Computed values

Q: What does DFT (r2SCAN) give for LiSbO3 (#52)?
A: The shear modulus G is 71 GPa and the E is 176 GPa.

Q: What does DFT (r2SCAN) give for Li4O(O2) (#12)?
A: The shear modulus G is 50 GPa and the E is 124 GPa.

Q: What does r2SCAN+rVV10 give for LuAuS2 (R-3m)?
A: The shear modulus G is 12 GPa and the E is 34 GPa.

Q: What does DFT (r2SCAN) give for FrUTaO6 (#62)?
A: The shear modulus G is 51 GPa and the E is 128 GPa.

Task: estimate the DFT (r2SCAN) result for Fe4ZnB4 (Immm).
Answer: shear modulus G 142.1 GPa and E 351 GPa

Q: What does DFT (r2SCAN) give for chalcopyrite BeSiAs2?
A: The shear modulus G is 64 GPa and the E is 153 GPa.

Task: estimate the DFT (r2SCAN) result for LuSeF (#129).
Answer: shear modulus G 53 GPa and E 137 GPa

Q: What does DFT (r2SCAN) give for NaSr2AuO4 (P4/mmm)?
A: The shear modulus G is 51 GPa and the E is 130 GPa.

Q: What does DFT (r2SCAN) give for β-MgH2 (#205)?
A: The shear modulus G is 42 GPa and the E is 102 GPa.

Task: estimate the DFT (r2SCAN) result for LuNiC2 (#38).
Answer: shear modulus G 109.4 GPa and E 272 GPa

Q: What does DFT (r2SCAN) give for cubic ZnSe?
A: The shear modulus G is 30 GPa and the E is 78 GPa.
When it is measured, the shear modulus is 29 GPa (polycrystal, 298 K) and the Young's modulus is 69 GPa.

Task: estimate the DFT (r2SCAN) result for NaHfZr2N4 (Cmmm).
Answer: shear modulus G 160 GPa and E 384 GPa

Task: estimate the DFT (r2SCAN) result for YZn2In (#225).
Answer: shear modulus G 19.8 GPa and E 54.3 GPa

Task: estimate the DFT-PBEsol result for Mg2RhPt (#225).
Answer: shear modulus G 67 GPa and E 171 GPa

Q: What does DFT (r2SCAN) give for HgZrV2O8 (#82)?
A: The shear modulus G is 47 GPa and the E is 129 GPa.

Q: What does DFT (r2SCAN) give for Mg2Ti3CN4 (#166)?
A: The shear modulus G is 174.5 GPa and the E is 416 GPa.